Calculated properties

1. InP (indium monophosphide) (space group F4̄3m, #216), Ga replacing In at the coherent twin interface with (111) twin plane, twinned by rotation, not reflection, net charge 0: r2SCAN (VASP) (remark: not checked against measurements; no larger than its uncertainty) change in the fault energy per 1% of sites (of the In sites, estimated for a dilute random solution) 0.1 mJ/m²
2. Ir (space group Fm-3m), Ta on Ir's site at the coherent twin boundary on (111): r²SCAN (remark: this method missed its lab check; the reference site may not be converged) change in fault energy per 1% of sites, estimated for a dilute random solid solution -10.4 mJ/m²
3. Rh (space group Fm-3m), Zr on Rh's site at the intrinsic stacking fault on (111): r²SCAN (remark: this method missed its lab check) change in fault energy per 1% of sites, estimated for a dilute random solid solution -19.5 mJ/m²
4. Cu (space group Fm-3m), Ga on Cu's site at the intrinsic stacking fault on (111): r²SCAN (remark: this method missed its lab check) change in fault energy per 1% of sites, estimated for a dilute random solid solution -4.8 mJ/m²
5. Ti (titanium) (space group P6₃/mmc, #194), Bi replacing Ti at the I2 fault, (0001) plane,: r²SCAN (remark: this method missed its lab check) change in fault energy per 1% of sites, estimated for a dilute random solid solution -41.8 mJ/m²
6. Ru (elemental ruthenium) (space group P6₃/mmc, #194), S replacing Ru at the I2 fault, (0001) plane,: r²SCAN (remark: this method missed its lab check; a lower structure may be missing) change in fault energy per 1% of sites, estimated for a dilute random solid solution -43.6 mJ/m²
7. Ag (metallic silver) (space group Fm3̄m, #225), Fe replacing Ag at the coherent twin interface with (111) twin plane: r²SCAN (remark: this method missed its lab check; an electronic state is unsure) change in fault energy per 1% of sites, estimated for a dilute random solid solution 0.7 mJ/m²
8. Al (aluminium) (space group Fm3̄m, #225), Pd replacing Al at the coherent twin interface with (111) twin plane: r2SCAN (VASP) (remark: this method missed its lab check) change in fault energy per 1% of sites, estimated for a dilute random solid solution 3.5 mJ/m²
9. Pt (platinum) (space group Fm3̄m, #225), Pd replacing Pt at the coherent twin interface with (111) twin plane: r²SCAN (remark: this method missed its lab check) change in fault energy per 1% of sites, estimated for a dilute random solid solution -0.9 mJ/m²
10. Zr (space group P63/mmc), Cr on Zr's site at the I2 stacking fault on (0001): r²SCAN (remark: this method missed its lab check) change in fault energy per 1% of sites, estimated for a dilute random solid solution -7.3 mJ/m²
11. Au (space group Fm-3m), Ge on Au's site at the intrinsic stacking fault on (111): r2SCAN (VASP) (remark: this method missed its lab check) change in fault energy per 1% of sites, estimated for a dilute random solid solution -3.3 mJ/m²
12. Re (rhenium) (space group P6₃/mmc, #194), Se replacing Re at the I2 fault, (0001) plane,: r²SCAN (remark: this method missed its lab check; the reference site may not be converged) change in fault energy per 1% of sites, estimated for a dilute random solid solution 23.6 mJ/m²